| crystal | symmetry | case | functional | remark | result | expt. |
|---|---|---|---|---|---|---|
| BaPdRuSi2 | I-4m2 | - | rMS-RPBEl | - | reflectance at 589 nm 44.28 %; RI at 589 nm 2.889; optical extinction coefficient at a wavelength of 589 nm 2.369; RI at 193 nm 1.748; optical extinction coefficient at a wavelength of 193 nm 1.464 | - |
| IrCoSi | P4/nmm | - | PBEsol | - | reflectance at 589 nm 48.05 %; RI at 589 nm 3.303; RI at 193 nm 2.059; optical extinction coefficient at a wavelength of 193 nm 2.020 | - |
| NiZnGa | P42/mmc | - | PBEsol | - | reflectance at 589 nm 40.39 %; RI at 589 nm 2.009; optical extinction coefficient at a wavelength of 589 nm 2.104; RI at 193 nm 1.048; optical extinction coefficient at a wavelength of 193 nm 2.049 | - |
| AgAu2InBi2 | P-4m2 | - | r2SCAN | - | reflectance at 589 nm 70.78 %; RI at 589 nm 1.813; optical extinction coefficient at a wavelength of 589 nm 4.111; optical extinction coefficient at a wavelength of 193 nm 1.807 | - |
| NbNiPd | Pmmm | 1/1 SL | PBEsol | - | reflectance at 589 nm 56.48 %; RI at 589 nm 4.059; optical extinction coefficient at a wavelength of 589 nm 3.422; RI at 193 nm 1.107; optical extinction coefficient at a wavelength of 193 nm 2.477 | - |
| V2Ru4ZnSi | P4/nmm | 2/2 SL | r2SCAN | - | reflectance at 589 nm 64.21 %; RI at 589 nm 6.333; optical extinction coefficient at a wavelength of 589 nm 4.123; RI at 193 nm 1.256; optical extinction coefficient at a wavelength of 193 nm 2.446 | - |
| Cu3Sn | P6_3/mmc | - | SCAN+rVV10 | - | reflectance at 589 nm 58.31 %; RI at 589 nm 3.095; optical extinction coefficient at a wavelength of 589 nm 3.596; RI at 193 nm 1.341; optical extinction coefficient at a wavelength of 193 nm 2.077 | - |
| HfRhPdAg | Pmmm | - | PBEsol | - | reflectance at 589 nm 59.71 %; RI at 589 nm 5.798; optical extinction coefficient at a wavelength of 589 nm 3.369; optical extinction coefficient at a wavelength of 193 nm 2.027 | - |
| Zn2VSe2S2 | P-4 | 2 + 2 superlattice | r2SCAN | - | reflectance at 589 nm 22.13 %; RI at 589 nm 2.716; optical extinction coefficient at a wavelength of 589 nm 0.376; RI at 193 nm 2.061; optical extinction coefficient at a wavelength of 193 nm 1.081 | - |
| TaMnO2F4 | P4/mmm | 1/1 SL | PBEsol | - | reflectance at 589 nm 6.194 %; RI at 589 nm 1.599; RI at 193 nm 1.057; optical extinction coefficient at a wavelength of 193 nm 0.855 | - |
| ZrNbAl | P4/nmm | - | SCAN | - | reflectance at 589 nm 48.52 %; RI at 589 nm 2.920; optical extinction coefficient at a wavelength of 589 nm 2.706; RI at 193 nm 1.485; optical extinction coefficient at a wavelength of 193 nm 1.846 | - |
| Cr4In | I4/m | - | r2SCAN+rVV10 | not the ground state; doubtful | reflectance at 589 nm 62.91 %; RI at 589 nm 5.103; optical extinction coefficient at a wavelength of 589 nm 4.218; RI at 193 nm 1.705; optical extinction coefficient at a wavelength of 193 nm 2.159 | - |
| Ni4Si | Cmmm | - | LDA | - | reflectance at 589 nm 57.93 %; RI at 589 nm 2.470; optical extinction coefficient at a wavelength of 589 nm 3.383; RI at 193 nm 1.251; optical extinction coefficient at a wavelength of 193 nm 1.901 | - |
| NiSnBi2 | P3m1 | - | PBEsol | - | reflectance at 589 nm 54.67 %; RI at 589 nm 2.685; optical extinction coefficient at a wavelength of 589 nm 3.180; RI at 193 nm 0.916; optical extinction coefficient at a wavelength of 193 nm 1.807 | - |
| Th2CuAgAs2O2 | P-4m2 | - | r2SCAN | - | reflectance at 589 nm 44.16 %; RI at 589 nm 4.623; optical extinction coefficient at a wavelength of 589 nm 1.224; RI at 193 nm 2.014; optical extinction coefficient at a wavelength of 193 nm 1.612 | - |
| Mg2TiVIr2Zn2 | Pmn21 | 2 + 2 superlattice | SG4 | - | reflectance at 589 nm 59.25 %; RI at 589 nm 2.837; optical extinction coefficient at a wavelength of 589 nm 3.623; RI at 193 nm 1.324; optical extinction coefficient at a wavelength of 193 nm 1.981 | - |
| TaTiW2 | P4/mmm | 1/1 SL | PBEsol | - | reflectance at 589 nm 51.88 %; RI at 193 nm 1.025; optical extinction coefficient at a wavelength of 193 nm 3.087 | - |
| Sr2SiGeO6 | P4/mmm | 1/1 SL | BEEF-vdW | - | reflectance at 589 nm 13.82 %; RI at 589 nm 2.163; optical extinction coefficient at a wavelength of 589 nm 0.189; RI at 193 nm 2.475; optical extinction coefficient at a wavelength of 193 nm 0.249 | - |
| Cd2OTe | I-42d | - | PBEsol | - | reflectance at 589 nm 34.03 %; RI at 589 nm 3.338; optical extinction coefficient at a wavelength of 589 nm 1.192; RI at 193 nm 1.575; optical extinction coefficient at a wavelength of 193 nm 2.001 | - |
| rock salt CdTe | - | - | r2SCAN | - | reflectance at 589 nm 39.37 %; RI at 589 nm 4.224; RI at 193 nm 1.153 | CdTe (F-43m): refractive index 2.6 (approximate) |
| VCr2 | Fd-3m | - | PBEsol | - | reflectance at 589 nm 67.34 %; optical extinction coefficient at a wavelength of 193 nm 2.454 | - |
| AgSb | Pmma | - | rSCAN | doubtful | reflectance at 589 nm 75.42 %; RI at 589 nm 2.015; optical extinction coefficient at a wavelength of 589 nm 4.869 | - |
| TaNbCo8Cu2 | P-4m2 | 1/1 SL | OFR2 | doubtful | reflectance at 589 nm 59.89 %; RI at 589 nm 3.314; optical extinction coefficient at a wavelength of 589 nm 3.799; RI at 193 nm 0.867; optical extinction coefficient at a wavelength of 193 nm 2.236 | - |
| Hg2OTe | I-42d | - | r2SCAN | - | reflectance at 589 nm 37.21 %; RI at 589 nm 3.115; optical extinction coefficient at a wavelength of 589 nm 1.706; RI at 193 nm 1.704; optical extinction coefficient at a wavelength of 193 nm 1.686 | - |
| Ti6GeSb | C2/m | 2/2 SL | PBEsol | - | reflectance at 589 nm 55.14 %; RI at 589 nm 3.101; optical extinction coefficient at a wavelength of 589 nm 3.291; RI at 193 nm 1.572; optical extinction coefficient at a wavelength of 193 nm 2.439 | - |
| Ge2SeTe | Pm | - | r2SCAN+rVV10 | - | reflectance at 589 nm 44.78 %; RI at 589 nm 4.552; optical extinction coefficient at a wavelength of 589 nm 1.466; RI at 193 nm 0.941; optical extinction coefficient at a wavelength of 193 nm 2.177 | - |
| rutile (TiO2) | - | - | HSE06 | doubtful: two programs disagree under PBEsol | reflectance at 589 nm 17.41 %; RI at 589 nm 2.432; optical extinction coefficient at a wavelength of 193 nm 1.721 | refractive index 2.9 (rutile, larger of the two principal indices) |
| Zr2Ti2Mn3Rh | P4mm | 2/2 SL | LAK | doubtful | reflectance at 589 nm 50.72 %; RI at 589 nm 2.646; optical extinction coefficient at a wavelength of 589 nm 2.861; RI at 193 nm 1.183; optical extinction coefficient at a wavelength of 193 nm 2.265 | - |
| Au3Sn | Imm2 | - | LAK | - | reflectance at 589 nm 74.65 %; RI at 589 nm 2.042; optical extinction coefficient at a wavelength of 589 nm 4.792; RI at 193 nm 1.258; optical extinction coefficient at a wavelength of 193 nm 1.722 | - |
| ZrPdPtSiGe | C222 | 2/2 SL | r2SCAN | - | reflectance at 589 nm 49.01 %; RI at 589 nm 2.925; optical extinction coefficient at a wavelength of 589 nm 2.746; RI at 193 nm 1.851; optical extinction coefficient at a wavelength of 193 nm 2.069 | - |
| Ta2RhAuCo2Cd2 | P-4m2 | 1 + 1 superlattice | MS-B86bl | doubtful | reflectance at 589 nm 53.43 %; RI at 589 nm 3.985; optical extinction coefficient at a wavelength of 589 nm 3.063; RI at 193 nm 1.555; optical extinction coefficient at a wavelength of 193 nm 2.062 | - |
| CdHgOTe | P-4 | 2 + 2 superlattice | r2SCAN | - | reflectance at 589 nm 32.10 %; RI at 589 nm 2.872; optical extinction coefficient at a wavelength of 589 nm 1.388; RI at 193 nm 1.755; optical extinction coefficient at a wavelength of 193 nm 1.768 | - |